Calculated properties

1. Bi2O3 in #227: r2SCAN magnetization M 0.00 Bohr magnetons per atom
2. Cu3Sn in #221: r²SCAN+rVV10 magnetization M 0.00 Bohr magnetons per atom
3. Ti2V7Ag3Cd4 in P4/mmm: PBEsol magnetization M 0.00 Bohr magnetons per atom
4. Ti2Ta2AlC3 MAX phase: r2SCAN magnetization M 0.00 Bohr magnetons per atom